Relaxed structures from a DFT study of an O vacancy holding one H in amorphous In-Mg oxide (In:Mg = 5:1)

They can include metastable forms and reference structures, such as a clean host or a free molecule. Learned potentials proposed many of the starting structures, and made any amorphous part.

A periodic cell (HIn50Mg10O84, charge +1), relaxed in r2SCAN:
145
Lattice="12.3427 0 0 0 12.3427 0 0 0 12.3427" pbc="T T T"
O 10.711 2.575 0.022
O 12.269 9.509 0.092
In 1.764 10.559 0.079
In 5.162 3.2 0.184
In 5.274 0.082 0.314
Mg 11.213 0.662 0.335
Mg 1.897 1.587 0.281
O 8.353 4.022 0.286
O 1.716 6.297 0.335
O 3.824 1.545 0.738
O 0.756 0.006 0.844
In 5.099 8.951 0.773
O 3.577 4.375 0.879
O 7.091 7.61 0.897
O 9.297 0.491 1.019
O 6.287 10.761 1.006
In 8.318 11.038 0.961
In 10.277 4.408 1.076
O 9.309 9.25 1.051
Mg 1.573 4.413 1.247
In 7.134 5.577 1.289
O 2.701 9.376 1.551
O 12.245 7.453 1.925
O 4.427 7.058 2.019
In 11.324 9.343 2.011
O 6.069 4.025 2.138
O 9.226 5.983 2.097
In 2.15 7.42 2.114
O 1.737 2.576 2.245
Mg 8.472 7.921 2.34
O 11.774 4.53 2.531
O 5.54 0.814 2.671
O 10.755 11.188 2.835
In 3.512 1.554 2.918
In 4.245 4.937 2.858
In 0.408 12.091 2.942
O 2.145 5.435 2.986
O 11.559 1.417 3.127
In 9.572 0.635 3.196
O 4.932 9.783 3.153
O 8.111 11.156 3.241
O 8.685 2.494 3.276
In 11.049 6.405 3.332
O 2.438 12.2 3.412
O 10.06 8.354 3.543
O 0.629 9.99 3.475
In 2.863 10.165 3.565
In 6.53 2.542 3.717
O 7.083 7.368 3.676
In 0.354 3.036 3.753
In 6.118 11.473 3.774
In 5.031 7.828 3.976
O 4.35 3.134 4.062
O 2.585 8.087 4.22
In 9.597 10.204 4.504
O 4.417 5.913 4.737
In 9.375 3.637 4.905
O 0.128 6.845 4.878
O 7.31 4.063 5.019
In 2.137 6.031 4.983
O 6.752 0.872 5.136
O 9.929 5.731 5.146
H 11.175 3.361 5.152
In 8.135 6.805 5.303
In 0.609 8.997 5.348
O 9.692 12.307 5.304
O 1.512 3.848 5.378
O 3.634 1.169 5.75
O 5.329 10.852 5.698
O 2.233 10.42 5.774
O 8.477 8.936 5.871
O 0.319 1.285 6.062
In 3.495 3.227 6.109
O 5.137 8.257 6.139
O 11.091 10.028 6.056
In 2.059 0.141 6.652
In 8.233 0.714 6.68
In 11.464 6.356 6.653
In 11.32 12.085 6.738
In 5.279 0.313 6.78
In 4.908 6.264 6.828
In 6.709 9.625 6.828
O 8.958 2.834 6.891
O 2.796 6.019 6.929
O 7.154 6.057 6.937
In 6.973 3.793 7.072
In 3.707 9.679 7.057
In 0.496 3.095 7.236
O 0.414 8.062 7.23
O 4.907 4.181 7.308
O 6.476 1.727 7.741
In 9.822 9.107 7.679
O 7.261 11.488 7.716
O 2.392 2.637 7.924
O 0.096 5.049 7.925
O 9.948 7.012 7.89
O 3.623 11.793 7.94
O 0.625 11.615 7.969
O 9.882 0.432 8.094
O 7.889 8.932 8.544
O 5.256 9.753 8.513
In 1.765 6.446 8.647
Mg 7.418 7.018 8.63
O 2.774 8.487 8.629
In 9.826 2.503 8.768
O 5.448 6.594 8.92
In 0.703 9.401 8.876
O 11.942 2.33 9.114
O 10.999 9.972 9.102
O 6.931 3.888 9.203
Mg 5.035 4.666 9.414
In 6.887 10.594 9.721
Mg 0.45 0.08 9.836
O 9.935 4.337 9.781
In 4.64 8.276 9.829
In 6.443 1.786 9.879
O 3.055 5.187 9.918
In 10.508 6.465 9.865
O 0.311 7.315 9.916
In 2.591 2.977 9.99
In 3.477 11.781 10.025
Mg 9.576 12.172 9.968
O 8.603 1.591 10.258
O 8.32 6.629 10.297
O 1.571 10.68 10.305
O 5.612 12.223 10.314
O 4.642 2.901 10.382
O 2.117 0.99 10.562
In 7.94 4.692 10.74
In 11.776 3.587 10.861
O 6.316 9.032 11.038
O 8.659 10.708 11.004
O 11.216 12.078 10.972
Mg 10.817 10.031 11.085
O 10.353 8.07 11.211
In 8.267 8.341 11.593
O 1.312 3.336 11.728
O 5.89 5.119 11.73
O 3.863 7.967 11.68
O 11.286 5.447 11.798
In 3.653 5.945 11.87
O 3.787 11.04 11.98
In 12.323 7.326 12.07
O 6.612 1.723 12.151
Mg 8.612 2.012 12.284

A periodic cell (HIn50Mg10O84, charge +1), relaxed in HSE06:
145
Lattice="12.3427 0 0 0 12.3427 0 0 0 12.3427" pbc="T T T"
O 10.732 2.57 0.028
O 12.251 9.507 0.091
In 1.743 10.565 0.073
In 5.169 3.201 0.182
In 5.258 0.063 0.321
Mg 11.199 0.647 0.306
Mg 1.896 1.586 0.268
O 8.386 4.01 0.265
O 1.725 6.316 0.331
O 3.83 1.557 0.742
In 5.234 8.835 0.733
O 0.736 0.017 0.837
O 3.613 4.411 0.873
O 7.12 7.569 0.885
O 9.29 0.482 1.022
O 9.292 9.246 1.045
O 6.279 10.722 0.966
In 8.308 11.031 0.987
In 10.298 4.415 1.059
Mg 1.62 4.419 1.232
In 7.171 5.532 1.272
O 2.625 9.398 1.56
O 12.232 7.453 1.914
O 4.449 7.124 2.031
In 11.32 9.342 2.008
O 9.224 5.974 2.079
In 2.161 7.44 2.103
O 1.733 2.596 2.226
O 6.075 4.031 2.153
Mg 8.477 7.906 2.339
O 11.73 4.532 2.564
O 5.526 0.806 2.699
O 10.741 11.188 2.819
In 3.502 1.562 2.901
In 4.268 4.959 2.86
In 0.398 12.093 2.927
O 2.173 5.459 2.969
In 9.582 0.633 3.207
O 11.572 1.406 3.209
O 4.91 9.833 3.227
O 8.672 2.465 3.323
In 11.04 6.415 3.332
O 8.096 11.163 3.253
O 2.421 12.219 3.403
O 10.058 8.364 3.533
O 0.604 10.017 3.501
In 2.842 10.18 3.545
In 6.52 2.53 3.731
In 0.356 3.053 3.733
O 7.095 7.414 3.698
In 6.115 11.489 3.825
In 5.044 7.871 3.985
O 4.33 3.137 4.052
O 2.555 8.101 4.208
In 9.598 10.207 4.504
O 4.426 5.954 4.712
In 9.359 3.636 4.927
O 0.121 6.851 4.871
O 7.297 4.026 5.038
In 2.136 6.054 4.962
O 9.909 5.746 5.139
O 6.735 0.874 5.169
H 11.152 3.37 5.194
In 8.139 6.842 5.318
In 0.618 9.009 5.349
O 9.678 12.292 5.317
O 1.503 3.847 5.354
O 3.61 1.179 5.792
O 2.254 10.417 5.779
O 5.361 10.871 5.763
O 8.48 8.955 5.881
O 0.321 1.273 6.117
In 3.471 3.233 6.099
O 11.085 10.029 6.059
O 5.147 8.269 6.154
In 11.468 6.365 6.635
In 2.048 0.111 6.653
In 8.226 0.7 6.698
In 11.311 12.083 6.746
In 5.253 0.335 6.797
In 4.916 6.266 6.803
O 8.934 2.82 6.91
O 2.805 6.034 6.897
O 7.156 6.056 6.925
In 6.722 9.636 6.86
In 6.962 3.776 7.078
In 3.723 9.685 7.064
In 0.493 3.102 7.23
O 0.434 8.065 7.217
O 4.904 4.183 7.271
In 9.815 9.104 7.682
O 6.459 1.707 7.766
O 7.328 11.468 7.766
O 2.385 2.708 7.929
O 0.11 5.063 7.879
O 9.981 7.021 7.886
O 0.618 11.587 7.963
O 3.613 11.793 7.954
O 9.893 0.447 8.097
O 7.889 8.907 8.54
O 5.259 9.758 8.534
In 1.765 6.446 8.611
Mg 7.406 7.004 8.63
O 2.787 8.48 8.622
In 9.819 2.509 8.774
O 5.441 6.581 8.902
In 0.702 9.384 8.871
O 11.923 2.38 9.104
O 11.005 9.94 9.098
O 6.919 3.879 9.2
Mg 5.022 4.649 9.372
In 6.89 10.587 9.741
Mg 0.452 0.032 9.831
O 9.932 4.339 9.788
In 4.647 8.259 9.807
In 6.435 1.774 9.893
O 3.055 5.195 9.899
In 10.513 6.456 9.854
O 0.321 7.294 9.908
In 2.592 2.972 9.983
In 3.464 11.79 10.027
Mg 9.562 12.171 9.959
O 8.595 1.594 10.258
O 8.33 6.617 10.287
O 1.564 10.657 10.301
O 5.61 12.212 10.322
O 4.636 2.906 10.383
O 2.097 0.992 10.537
In 7.935 4.686 10.726
In 11.782 3.576 10.865
O 6.349 8.991 11.024
O 8.658 10.702 11.001
O 11.207 12.068 10.951
Mg 10.812 10.023 11.072
O 10.362 8.05 11.204
In 8.296 8.327 11.582
O 1.331 3.344 11.71
O 5.935 5.095 11.75
O 3.925 7.937 11.672
O 11.308 5.435 11.793
In 3.626 5.934 11.829
O 3.733 11.108 11.976
In 12.322 7.324 12.063
O 6.597 1.709 12.158
Mg 8.607 2.001 12.281

A periodic cell (HIn50Mg10O84, net moment 1 μB), relaxed in r2SCAN:
145
Lattice="12.3427 0 0 0 12.3427 0 0 0 12.3427" pbc="T T T"
O 10.684 2.588 0.063
O 12.311 9.504 0.122
In 1.784 10.595 0.098
In 5.196 3.187 0.208
In 5.28 0.07 0.272
Mg 1.926 1.558 0.341
O 8.358 4.029 0.308
O 1.743 6.278 0.364
Mg 11.28 0.709 0.534
O 3.861 1.533 0.759
In 5.115 8.947 0.821
O 3.596 4.341 0.917
O 7.144 7.609 0.912
O 9.279 0.466 1.023
O 6.288 10.762 0.988
In 8.32 11.017 0.951
O 0.84 12.311 0.957
In 10.282 4.383 1.143
O 9.361 9.252 1.068
Mg 1.588 4.387 1.31
In 7.141 5.579 1.309
O 2.761 9.342 1.524
O 4.484 6.997 2.017
O 12.278 7.458 1.965
In 2.188 7.398 2.127
In 11.38 9.369 2.056
O 6.092 4.012 2.154
O 9.254 5.962 2.154
O 1.778 2.544 2.313
Mg 8.521 7.909 2.358
O 11.828 4.522 2.553
O 5.587 0.809 2.681
O 11.506 1.428 2.708
In 3.557 1.526 2.947
In 4.269 4.9 2.891
O 10.794 11.175 2.941
O 2.177 5.423 3.014
O 4.998 9.725 3.136
In 9.579 0.634 3.168
O 8.113 11.117 3.234
In 0.455 12.13 3.153
O 8.665 2.488 3.265
In 11.096 6.389 3.368
O 2.579 12.12 3.386
O 0.683 9.952 3.493
In 2.911 10.101 3.546
O 10.095 8.335 3.576
In 6.538 2.524 3.739
O 7.126 7.338 3.692
In 0.298 2.901 3.752
In 6.131 11.46 3.78
In 5.067 7.783 3.992
O 4.368 3.118 4.1
O 2.675 8.038 4.196
In 9.59 10.2 4.515
O 4.448 5.88 4.77
In 9.358 3.623 4.907
O 0.163 6.862 4.928
H 11.105 3.127 4.972
O 7.307 4.062 5.034
In 2.157 6.012 5.002
O 0.425 0.659 5.202
O 6.752 0.86 5.164
O 9.988 5.696 5.195
O 9.654 0.005 5.277
In 8.194 6.801 5.322
O 1.454 3.803 5.411
In 0.589 9.019 5.377
O 5.345 10.834 5.695
O 3.654 1.197 5.791
O 2.274 10.32 5.782
O 8.498 8.929 5.888
O 11.079 10.056 6.078
In 3.464 3.243 6.154
O 5.167 8.238 6.157
In 2.072 0.051 6.458
In 11.345 12.154 6.602
In 8.24 0.727 6.706
In 11.509 6.384 6.712
In 5.287 0.295 6.797
In 6.734 9.619 6.835
O 8.952 2.845 6.904
O 7.197 6.055 6.95
In 4.937 6.252 6.853
O 2.807 6.025 6.952
In 6.979 3.792 7.092
In 3.732 9.638 7.095
O 4.916 4.18 7.34
O 0.413 8.122 7.27
In 0.448 3.234 7.377
In 9.875 9.159 7.722
O 7.268 11.488 7.717
O 6.476 1.726 7.756
O 9.976 7.056 7.921
O 3.61 11.75 7.9
O 0.615 11.992 7.897
O 2.361 2.777 7.981
O 9.927 0.438 8.073
O 0.115 5.192 8.126
O 5.296 9.739 8.527
Mg 7.483 7.022 8.635
O 7.936 8.95 8.558
In 9.906 2.51 8.749
In 1.847 6.434 8.733
O 2.82 8.459 8.689
O 5.501 6.591 8.935
In 0.726 9.317 8.999
O 11.071 10.04 9.137
O 6.949 3.895 9.226
O 11.99 2.304 9.279
Mg 5.071 4.671 9.464
In 6.93 10.608 9.729
Mg 0.431 0.193 9.832
O 9.97 4.342 9.787
In 6.475 1.792 9.888
In 10.564 6.454 9.881
In 4.712 8.268 9.866
O 3.109 5.195 9.989
O 0.384 7.352 9.992
In 3.464 11.796 9.985
Mg 9.656 12.212 10.001
In 2.605 2.99 10.06
O 8.644 1.615 10.243
O 8.362 6.622 10.312
O 1.549 10.731 10.274
O 5.622 12.226 10.293
O 4.667 2.897 10.408
O 2.151 1.002 10.605
In 7.994 4.679 10.749
In 11.789 3.59 10.95
O 6.379 9.039 11.047
O 8.701 10.733 11.004
Mg 10.861 10.079 11.137
O 11.258 12.13 11.082
O 10.395 8.094 11.195
In 8.317 8.335 11.6
O 3.926 7.954 11.707
O 1.33 3.323 11.815
O 5.905 5.119 11.752
O 11.283 5.461 11.843
In 3.709 5.941 11.949
O 3.794 11.032 11.93
O 6.641 1.71 12.143
In 12.341 7.325 12.124
Mg 8.645 2 12.285

A periodic cell (HIn50Mg10O84, net moment 1 μB), relaxed in HSE06:
145
Lattice="12.3427 0 0 0 12.3427 0 0 0 12.3427" pbc="T T T"
O 10.693 2.594 0.083
O 12.298 9.5 0.119
In 1.764 10.602 0.093
In 5.266 0.054 0.243
In 5.202 3.185 0.207
Mg 1.929 1.554 0.332
O 8.377 4.033 0.286
O 1.756 6.294 0.36
Mg 11.275 0.703 0.532
O 3.872 1.534 0.759
In 5.181 8.884 0.848
O 3.624 4.36 0.916
O 7.147 7.585 0.913
O 6.28 10.746 0.945
O 9.272 0.463 1.031
In 8.31 11.019 0.961
O 0.833 12.315 0.957
In 10.292 4.405 1.127
O 9.337 9.254 1.063
Mg 1.629 4.39 1.294
In 7.158 5.551 1.291
O 2.73 9.348 1.513
O 4.496 7.025 2.037
O 12.269 7.459 1.955
O 9.247 5.96 2.139
In 2.197 7.405 2.119
In 11.374 9.368 2.051
O 6.097 4.017 2.165
O 1.78 2.557 2.301
Mg 8.515 7.9 2.362
O 11.797 4.538 2.568
O 5.576 0.804 2.715
O 11.513 1.427 2.742
In 3.553 1.524 2.928
In 4.282 4.905 2.899
O 10.787 11.17 2.932
O 2.196 5.436 3.005
O 4.993 9.739 3.148
In 9.587 0.634 3.177
O 8.102 11.119 3.237
In 0.451 12.128 3.162
O 8.65 2.459 3.315
In 11.089 6.403 3.369
O 2.576 12.123 3.381
O 0.673 9.959 3.503
In 2.901 10.102 3.518
O 10.095 8.345 3.562
In 0.298 2.933 3.728
O 7.132 7.372 3.722
In 6.528 2.511 3.758
In 6.132 11.466 3.806
In 5.071 7.801 4.003
O 4.353 3.107 4.093
O 2.671 8.045 4.174
In 9.59 10.203 4.511
O 4.453 5.897 4.758
In 9.345 3.625 4.927
O 0.163 6.873 4.925
H 11.097 3.148 4.98
In 2.162 6.027 4.987
O 7.296 4.031 5.055
O 0.424 0.594 5.204
O 6.741 0.858 5.192
O 9.975 5.712 5.192
In 8.198 6.829 5.341
O 9.645 12.335 5.285
O 1.462 3.804 5.389
In 0.594 9.034 5.38
O 5.369 10.837 5.713
O 3.639 1.197 5.849
O 2.295 10.3 5.79
O 8.501 8.946 5.89
O 11.073 10.055 6.08
In 3.446 3.236 6.152
O 5.17 8.241 6.166
In 2.066 0.017 6.452
In 11.338 12.154 6.604
In 8.235 0.718 6.716
In 11.524 6.403 6.705
In 5.28 0.288 6.81
In 4.943 6.251 6.839
In 6.739 9.624 6.845
O 8.938 2.836 6.918
O 2.815 6.063 6.929
O 7.2 6.057 6.947
In 6.966 3.776 7.099
In 3.736 9.62 7.114
O 4.909 4.182 7.313
O 0.43 8.138 7.263
In 0.437 3.238 7.369
In 9.877 9.159 7.722
O 7.277 11.483 7.735
O 6.461 1.713 7.773
O 10.014 7.068 7.923
O 3.609 11.723 7.907
O 0.607 12.041 7.891
O 2.349 2.847 7.991
O 9.924 0.444 8.075
O 0.138 5.206 8.085
O 7.944 8.942 8.54
O 5.305 9.722 8.534
Mg 7.465 7.026 8.638
In 9.908 2.516 8.748
In 1.859 6.422 8.716
O 2.831 8.445 8.709
O 5.493 6.583 8.926
In 0.724 9.278 9.021
O 11.085 10.011 9.133
O 6.936 3.889 9.224
O 11.972 2.326 9.292
Mg 5.06 4.661 9.441
In 6.935 10.603 9.731
Mg 0.42 0.186 9.824
O 9.97 4.347 9.788
In 6.468 1.785 9.893
In 10.558 6.451 9.88
In 4.731 8.257 9.868
O 3.113 5.203 9.988
O 0.391 7.327 9.993
In 3.439 11.799 9.976
Mg 9.646 12.232 10.009
In 2.606 2.989 10.056
O 8.639 1.634 10.242
O 8.362 6.615 10.306
O 1.532 10.718 10.266
O 5.618 12.219 10.29
O 4.661 2.9 10.411
O 2.14 1.008 10.586
In 7.993 4.674 10.73
In 11.789 3.577 10.963
O 6.418 9.016 11.023
O 8.697 10.749 10.996
Mg 10.853 10.079 11.123
O 11.251 12.131 11.078
O 10.393 8.081 11.196
In 8.327 8.321 11.605
O 3.998 7.933 11.721
O 1.342 3.326 11.802
O 5.924 5.102 11.764
O 11.299 5.455 11.837
In 3.709 5.936 11.931
O 3.747 11.079 11.912
O 6.63 1.703 12.141
In -0.001 7.321 12.123
Mg 8.644 1.999 12.285

A periodic cell (HIn50Mg10O84, charge -1), relaxed in r2SCAN:
145
Lattice="12.3427 0 0 0 12.3427 0 0 0 12.3427" pbc="T T T"
O 12.278 9.519 0.122
In 1.728 10.63 0.099
In 5.161 3.214 0.173
In 5.306 0.141 0.28
Mg 1.933 1.581 0.319
O 8.42 3.995 0.281
O 1.763 6.318 0.377
Mg 11.298 0.753 0.465
O 3.859 1.559 0.755
In 4.844 9.24 0.818
O 0.819 0.004 0.937
O 7.227 7.485 0.871
In 8.325 11.039 0.906
O 9.299 0.49 0.989
O 3.61 4.364 0.951
O 6.285 10.821 0.996
In 10.367 4.364 1.073
O 9.334 9.271 1.068
Mg 1.599 4.385 1.304
In 7.22 5.5 1.313
O 2.676 9.368 1.555
O 4.407 6.98 1.987
O 12.253 7.463 1.962
O 6.087 4.001 2.15
In 11.351 9.369 2.056
O 9.299 5.906 2.151
In 2.127 7.394 2.181
Mg 8.513 7.876 2.323
O 1.798 2.542 2.35
O 11.862 4.516 2.531
O 5.575 0.801 2.657
O 11.51 1.45 2.711
In 4.252 4.885 2.924
O 10.786 11.184 2.928
In 3.549 1.511 2.959
O 2.158 5.421 3.043
In 9.586 0.639 3.143
O 4.935 9.734 3.095
O 8.102 11.131 3.2
In 0.434 12.14 3.16
O 8.652 2.474 3.254
O 2.549 12.099 3.307
In 11.088 6.372 3.367
O 10.066 8.33 3.549
O 0.64 9.94 3.535
O 7.079 7.317 3.647
In 2.851 10.103 3.624
In 6.533 2.509 3.72
In 6.12 11.447 3.748
In 0.314 2.921 3.772
In 5.027 7.773 3.965
O 4.389 3.097 4.104
O 2.676 8.031 4.216
In 9.552 10.192 4.485
O 4.395 5.879 4.801
In 9.347 3.611 4.888
O 0.132 6.85 4.937
H 11.096 3.076 4.973
O 7.285 4.038 5.017
O 6.739 0.836 5.138
O 9.934 5.671 5.126
In 2.123 5.988 5.054
O 9.643 0.002 5.248
O 0.417 0.652 5.241
In 8.156 6.77 5.27
O 1.52 3.809 5.39
In 0.532 8.978 5.417
O 3.669 1.108 5.704
O 5.346 10.794 5.655
O 8.473 8.889 5.837
O 2.235 10.325 5.818
O 11.033 10.054 6.043
In 3.467 3.154 6.14
O 5.133 8.217 6.144
In 2.051 0.131 6.564
In 11.328 12.121 6.594
In 8.227 0.724 6.673
In 11.524 6.076 6.734
In 5.29 0.251 6.774
In 6.735 9.583 6.815
O 8.928 2.839 6.886
O 7.173 6.033 6.906
In 4.873 6.242 6.887
In 6.938 3.795 7.074
O 2.704 6.021 7.061
In 3.721 9.641 7.097
O 4.871 4.168 7.333
O 0.26 8.108 7.295
In 0.514 3.631 7.509
O 6.445 1.728 7.728
In 9.953 9.059 7.664
O 7.216 11.494 7.679
O 2.281 2.543 7.845
O 9.983 6.962 7.893
O 0.586 11.837 7.91
O 3.619 11.756 7.92
O 9.894 0.416 8.026
O 7.985 8.951 8.509
O 5.313 9.724 8.5
Mg 7.556 7.012 8.565
In 9.866 2.509 8.732
O 2.82 8.487 8.71
O 5.584 6.63 8.902
In 0.716 9.377 8.947
In 1.972 6.443 8.989
O 11.917 2.251 9.079
O 11.032 10.028 9.127
O 6.977 3.894 9.22
O 0.951 4.583 9.356
Mg 5.182 4.76 9.628
O 10.016 4.373 9.719
In 6.947 10.615 9.692
Mg 0.423 0.255 9.779
In 6.436 1.806 9.857
In 10.543 6.513 9.901
In 4.761 8.258 9.868
Mg 9.669 12.201 9.946
In 2.55 3.139 9.999
O 0.352 7.411 9.983
In 3.453 11.848 10.018
O 8.617 1.597 10.201
O 3.388 5.4 10.168
O 8.36 6.618 10.28
O 1.572 10.752 10.288
O 5.604 12.227 10.301
O 4.625 2.914 10.373
O 2.141 1.074 10.555
In 8.071 4.666 10.728
In 11.92 3.671 10.809
O 6.396 9.082 11.029
O 8.693 10.782 10.989
O 11.268 12.137 11.034
Mg 10.84 10.086 11.116
O 10.359 8.125 11.213
In 8.281 8.308 11.603
O 5.962 5.098 11.732
O 3.902 8.08 11.697
O 11.279 5.503 11.812
O 1.341 3.308 11.891
O 3.791 11.056 12.015
O 6.642 1.758 12.108
In 3.834 6.08 12.146
In 0.01 7.338 12.121
Mg 8.673 2.001 12.222
O 10.741 2.612 12.262

A periodic cell (HIn50Mg10O84, charge -1), relaxed in HSE06:
145
Lattice="12.3427 0 0 0 12.3427 0 0 0 12.3427" pbc="T T T"
O 12.252 9.525 0.121
In 1.683 10.652 0.09
In 5.303 0.15 0.248
In 5.157 3.221 0.17
Mg 1.932 1.587 0.312
O 8.45 3.99 0.253
O 1.773 6.348 0.384
Mg 11.294 0.749 0.451
O 3.866 1.562 0.749
O 0.808 0.017 0.943
O 7.281 7.401 0.861
In 4.744 9.323 0.861
O 6.267 10.824 0.944
In 8.308 11.038 0.893
O 9.296 0.484 0.991
O 3.628 4.385 0.955
In 10.391 4.377 1.053
O 9.303 9.273 1.058
Mg 1.626 4.394 1.287
In 7.249 5.441 1.305
O 2.626 9.384 1.553
O 4.378 6.99 2.008
O 12.241 7.472 1.956
In 11.329 9.368 2.047
O 6.083 3.994 2.161
O 9.312 5.868 2.165
In 2.113 7.392 2.195
O 1.798 2.55 2.333
Mg 8.504 7.854 2.321
O 11.863 4.532 2.521
O 5.558 0.793 2.682
O 11.512 1.452 2.76
In 3.538 1.505 2.933
In 4.249 4.883 2.933
O 10.777 11.178 2.923
O 2.157 5.42 3.048
In 9.586 0.631 3.148
O 4.904 9.756 3.097
O 8.086 11.132 3.194
In 0.417 12.14 3.182
O 8.631 2.438 3.298
O 2.532 12.107 3.328
In 11.081 6.377 3.365
O 10.058 8.333 3.528
O 0.623 9.946 3.554
In 2.822 10.106 3.626
In 6.515 2.496 3.74
In 0.32 2.962 3.741
O 7.072 7.34 3.663
In 6.121 11.46 3.773
In 5.021 7.781 3.958
O 4.365 3.078 4.093
O 2.655 8.036 4.204
In 9.543 10.188 4.477
O 4.387 5.895 4.788
In 9.33 3.613 4.895
O 0.126 6.847 4.934
H 11.089 3.109 4.969
O 7.275 4.01 5.032
O 9.916 5.679 5.122
In 2.124 5.989 5.056
O 6.726 0.836 5.163
O 0.408 0.572 5.259
In 8.15 6.788 5.275
O 9.63 12.317 5.257
O 1.52 3.803 5.376
In 0.532 8.974 5.42
O 5.372 10.796 5.662
O 3.654 1.099 5.768
O 8.463 8.897 5.819
O 2.262 10.289 5.825
O 11.021 10.032 6.044
In 3.449 3.138 6.139
O 5.129 8.213 6.142
In 2.049 0.053 6.536
In 11.318 12.094 6.605
In 8.223 0.716 6.678
In 11.534 6.069 6.716
In 5.286 0.237 6.796
In 6.739 9.584 6.812
O 8.918 2.83 6.891
O 7.181 6.033 6.902
In 4.875 6.233 6.876
In 6.925 3.783 7.08
O 2.71 6.044 7.056
In 3.728 9.607 7.124
O 4.873 4.164 7.274
O 0.321 8.113 7.289
In 0.525 3.668 7.53
O 6.437 1.713 7.745
In 9.952 9.054 7.66
O 7.225 11.488 7.687
O 2.292 2.627 7.875
O 10.047 6.972 7.889
O 3.617 11.72 7.929
O 0.586 11.848 7.906
O 9.896 0.427 8.026
O 8 8.939 8.47
O 5.332 9.709 8.498
Mg 7.534 7.015 8.565
In 9.875 2.519 8.717
O 2.845 8.479 8.744
O 5.577 6.624 8.892
In 1.996 6.446 8.996
In 0.72 9.351 8.961
O 11.916 2.282 9.069
O 11.048 9.996 9.115
O 6.964 3.895 9.219
O 0.962 4.606 9.378
O 10.034 4.375 9.711
Mg 5.196 4.783 9.683
In 6.972 10.614 9.683
Mg 0.427 0.255 9.764
In 6.425 1.81 9.858
In 10.556 6.515 9.893
In 4.8 8.254 9.877
In 2.557 3.147 9.998
O 0.368 7.41 9.992
In 3.438 11.845 10.015
Mg 9.668 12.246 9.956
O 8.619 1.636 10.195
O 3.403 5.437 10.198
O 8.378 6.594 10.252
O 1.571 10.739 10.287
O 5.592 12.225 10.299
O 4.62 2.924 10.379
O 2.143 1.073 10.543
In 8.096 4.648 10.7
In 11.933 3.674 10.804
O 6.476 9.052 10.966
O 8.694 10.839 10.974
O 11.276 12.144 11.019
Mg 10.816 10.087 11.092
O 10.354 8.116 11.207
In 8.29 8.254 11.612
O 5.976 5.078 11.733
O 3.985 8.096 11.72
O 11.295 5.507 11.802
O 1.356 3.312 11.877
O 3.755 11.08 12.03
O 6.635 1.764 12.098
In 0.013 7.344 12.12
Mg 8.676 1.998 12.219
In 3.846 6.11 12.173
O 10.766 2.618 12.267
